Calculated properties

Within PBEsol, Ir3/Si0.5Ge0.5(100)-(2×1):H (one H per surface dimer atom) (lowest form found, including any reaction with the surface) (remark: the same calculation in r2SCAN+rVV10 missed its lab check; may include a change of the surface itself; it reacts with the surface, and a lower structure may well be missing) is found to have an island binding energy per atom with respect to well-separated adatoms (> 0 if bound) of 1.02 eV, a per-atom energy with the bulk metal as zero of 0.73 eV and a cluster binding energy per atom with respect to atoms in vacuum (> 0 if bound) of 7.64 eV.

AlN:Mg,Hf (8.33 and 8.33 cat%, respectively), layered hexagonal structure with the layers fixed flat (stress-free, one quasi-random Al40Mg4Hf4N48 cell) was studied in LDA (remark: not checked against measurements), where its energy referenced to the wurtzite polymorph equals 109.2 meV per formula unit.

Within r2SCAN+rVV10//rev-vdW-DF2, the reaction Al(C2H5)(EtCp)* → Al(EtCp)* + C2H5* on Al/Co-terminated CoAl(110) (remark: the same calculation in rev-vdW-DF2 missed its lab check; the program warned about an electronic state; the slab's lower magnetic state isn't used) is found to have a forward activation barrier from the adsorbed reactant of 1.27 eV.

the loss of one H atom from adsorbed CH3CH2CH2CH2 to the Ni(111) surface, leaving CH3CH2CH2CH* and H* was studied in optB88-vdW//rev-vdW-DF2 (remark: not checked against measurements), where its ΔEr (each adsorbed species calculated separately) equals -0.22 eV.

a free-standing ZrO2 slab (parent phase: monoclinic P21/c, orientation: (100), cation layers: 6) (at +3% biaxial strain, bare) was studied in PBEsol on r2SCAN+rVV10 geometries (remark: not checked against measurements), where its surface energy (mean of both faces, relative to the equally strained crystal) equals 1.5 J m-2, its E − E_bulk(monoclinic P21/c, unstrained) equals 532.1 meV per cation, its bulk energy change from the unstrained monoclinic (P21/c) phase to the parent crystal at the slab's strain equals 77.0 meV per cation and its vacuum-level difference ΔE_vac between the two sides (absolute value) equals 0.00 eV.

Within r2SCAN+rVV10, a lone Cu adatom on an Ag-doped Cu(100) surface (1/4 of top-layer sites substituted) (remark: not checked against measurements; the added element's arrangement is assumed) is found to have a hopping diffusion barrier E_hop along the lowest-barrier direction of 0.646 eV and an Ea for exchange with a surface atom of 0.543 eV.

Within HISS, the point defect V_Zn in zinc(II) oxide (net spin 1 μB at charge -1 and 0 μB at charge -2) (remark: such values missed their lab check) is found to have a free-to-bound emission linewidth at 0 K (electron capture in charge state -1) of 0.49 eV and a luminescence band width at 0 K for capture of a hole by the defect with charge -2 of 0.42 eV.

Within PBEsol on HSE06 geometries, the model's 48 Ga atoms bonded to four As in the GaAs in a stack of Al2O3 on As-terminated GaAs(001) (remark: atoms' shifts narrowly missed their lab check; one small model of the interface) is found to have a mean Ga 2p chemical shift (initial state) from the average binding energy in the bulk-like GaAs region of -0.01 eV, a minimum initial-state Ga 2p core-level shift relative to the mean line inside the GaAs of -0.25 eV and a maximum initial-state Ga 2p binding energy shift relative to the average line inside the GaAs of 0.22 eV.

Within LAK on r2SCAN geometries, an O atom (bonded to 3 In and 1 Zn; 3.14 Å from the defect) at an O vacancy holding one H (charge +1; as H on metal; the missing O was bonded to 4 In; nearest metals In at 2.2 Å, In at 2.2 Å, In at 2.5 Å, In at 3.1 Å and Zn at 3.4 Å) in amorphous phase of In-Ga-Zn-O with 10:1:1 cation stoichiometry (remark: such values missed their lab check; a learned potential made the glass) is found to have a ¹⁷O C_Q of 1.93 MHz.

Within HSE06-D3(BJ)//r2SCAN+rVV10, the reaction O-H* + SiH2(NEt2)2 → O-SiH2(NEt2)* + HNEt2 (first ligand exchange) on hydroxylated monoclinic HfO2(-111), with 2.3 terminal OH and 2.3 bridging OH per nm² (1.31 nm² cell) (remark: not checked against measurements; the reference surface relaxed to a lower form) is found to have an adsorption energy of the reactant before it reacts (negative values mean binding) of -1.52 eV, an energy change on going from the separated reactants to the separated products of -0.40 eV and a reaction energy for the lowest-energy site found, between separated reactants and separated products of -1.71 eV.

Within r2SCAN + spin-orbit coupling, TlMo6Se8 (space group R-3) (r2SCAN structure) is found to have a resistivity–mean free path product for transport along a, constant-λ approximation of 53.5 ×10⁻¹⁶ Ω m², a c-axis ρ₀λ figure of merit in the constant-mean-free-path approximation of 45.3 ×10⁻¹⁶ Ω m² and a ρλ product (constant mean free path, from the direction-averaged conductivity) of 50.4 ×10⁻¹⁶ Ω m².

Within HSE06, wurtzite Al0.75Sc0.25N in which Hf replaces 4.17% of the cations and C replaces 4.17% of the anions (stress-free, one quasi-random Al34Sc12Hf2C2N46 cell) (remark: not checked against measurements) is found to have an a lattice parameter of 3.258 Å and a c of 4.976 Å.

a suspended 4-cation-layer-thick TiO2 membrane cut parallel to the (101) plane of anatase (I41/amd) (2×1 cell, with 1 × (O replaced by 2 F) on each face per 39 Å² cell) was studied in one-shot HSE06 on r2SCAN+rVV10 orbitals and geometries (remark: not checked against measurements; one-shot gaps come out too wide in this compound; the k-mesh can miss a band edge), where its bulk-referenced electron affinity (average of the two surfaces) equals 5.42 eV.

The point defect P_i in HZO (space group P2_1) (an ordered alloy, in the growth that favours it most, with chemical potentials relative to the elements of 0 eV for P) was studied in r2SCAN with HSE06 band edges (remark: a lower state may be missing; not checked against measurements), where its defect formation energy at mid-gap equals 4.27 eV.

Within r2SCAN+rVV10, centrosymmetric orthorhombic (Pbcn) HfO2 with Gd dopants on 3.12% and Nb dopants on 3.12% of the metal sites (stress-free, one quasi-random Hf30GdNbO64 cell) (remark: not checked against measurements) is found to have a shortest axis of the pseudocubic unit cell of 4.918 Å, an intermediate pseudocubic lattice constant of 5.206 Å and a maximum pseudocubic lattice parameter of 5.710 Å.

Within HSE06 ΔSCF on r2SCAN geometries, a metal with a share of the trapped electrons at interstitial H (charge -1; with two electrons trapped on metals) in non-crystalline Ga-Zn oxide of metal composition Ga:Zn = 2:1 (remark: not checked against measurements; a learned potential made the glass; without the cell's charged background, about 0.2 eV higher per unit of positive charge; most sites include a lasting rearrangement of the glass; most sites are probably less stable than at charge +1) is found to have a site-averaged Ga 2p CLS (7 Ga sites, site BE minus mean Ga BE in the defect-free film) of -0.53 eV, a Ga 2p XPS binding-energy shift from the element's average in the defect-free film (lowest of 7 sites occupied by Ga) of -0.86 eV and a ΔBE(Ga 2p) relative to the Ga mean in the defect-free film (max of 7 Ga sites) of -0.20 eV.

Within scalar-relativistic r2SCAN, a single gas-phase pair of neutral Ag and Re atoms (lowest electronic state found, the interaction energy over the bare nuclei's repulsion) (remark: not checked against measurements; lacks spin-orbit coupling, which matters here) is found to have a ratio of the interatomic potential to the unscreened nuclear Coulomb repulsion at 1.8 Å of 0.000249, a ratio of the interatomic potential to the unscreened nuclear Coulomb repulsion at 2 Å of 7.56e-05, a ratio of the interatomic potential to the unscreened nuclear Coulomb repulsion at 2.2 Å of -1e-05 and a ratio of the interatomic potential to the unscreened nuclear Coulomb repulsion at 2.4 Å of -4.9e-05.

The reaction NH3(g) + H* → NH2* + H2(g) (exchange with a surface group; the molecule's H atom bonds to the surface group's H atom, and the rest of the molecule stays on the surface) at a surface Al atom on otherwise clean AlN(11-20) surface (1.07 nm² cell) was studied in RPBE//r2SCAN+rVV10 (remark: not checked against measurements; a higher saddle may lie on the way; the barrier may be largely the molecule's release from another site), where its surface reaction barrier from the adsorbed reactant, E_act equals 1.59 eV, its transition-state energy relative to the separated reactants equals 0.08 eV and its energy barrier of the reverse surface reaction, from adsorbed products equals 0.55 eV.

The point defect Cu_Ga in gallium(III) nitride (net spin 2 μB at charge 0 and 1 μB at charge -1) was studied in HSE06 (remark: the carrier changes its orbital on the way; from an extrapolated curve; such barriers missed their lab check, and real ones can be far lower), where its electron capture barrier Eb (classical, CCD, initial charge state q = 0) equals 1.74 eV and its classical hole capture barrier at charge -1 from the configuration coordinate diagram equals 0.23 eV.

the gas-phase dissociative electron attachment e⁻ + SiEtCl2 → SiEtCl + Cl⁻ was studied in CCSD(T)//ωB97X-D3(BJ) (remark: not checked against measurements), where its thermochemical threshold Eth(0 K) equals -0.20 eV.

A Si dangling bond (backed by two Si and one Ge, a model of the Pb1 centre) near the interface of SiO2 on Si0.5Ge0.5(001) with the in-plane lattice parameter of the Si0.5Ge0.5 fixed to that of Si (1.0 Å into the Si0.5Ge0.5 from interface 1, total charge 0, reaction: Si• + H2 → Si-H + H) was studied in r²SCAN (remark: one path at one site in one model; only H's modes are counted; the same calculation in HSE06 missed its lab check), where its vibrational zero-point term in the forward activation barrier for ¹H equals -0.129 eV, its zero-point energy correction to the forward activation energy, with deuterium equals -0.092 eV, its zero-point correction to the reverse barrier with hydrogen equals 0.009 eV, its zero-point energy correction to the reverse barrier for deuterium equals 0.006 eV, its ZPE(final state) − ZPE(initial state), H isotope equals -0.138 eV and its zero-point energy contribution to ΔE of reaction, with deuterium equals -0.098 eV.

the decomposition of SiH2SiH2* into 2 SiH2* over the Ru/Si-terminated (110) surface of RuSi in the CsCl structure was studied in optB88-vdW//rev-vdW-DF2 (remark: not checked against measurements; a bond is so stretched that an adsorbate may be little more than its pieces), where its ΔEr (each adsorbed species calculated separately) equals 0.27 eV.

the step in which adsorbed Ta(CH3)3Cl2 and adsorbed SiH3 react to give adsorbed Ta(CH3)3Cl and adsorbed SiH3Cl on Si-terminated TaSi2(10-12) was studied in rev-vdW-DF2 (remark: further bonds break past the saddle), where its transition-state Ta–Cl bond length for the bond being broken equals 3.98 Å, its Cl-Si separation at the saddle point for the nascent bond equals 2.41 Å, its magnitude of the imaginary vibrational wavenumber at the saddle point, slab kept rigid equals 75 cm^-1, its net charge on the adsorbate at the saddle point (Bader partitioning) equals -1.27 e and its zero-point vibrational energy correction to the forward reaction barrier equals -0.04 eV.

the vapor-phase elimination of atomic H from Si2H5 to give SiH3SiH was studied in PBE0-D3(BJ)//ωB97X-D3(BJ) (remark: not checked against measurements), where its energy required to break the bond at T = 0 K equals 3.10 eV.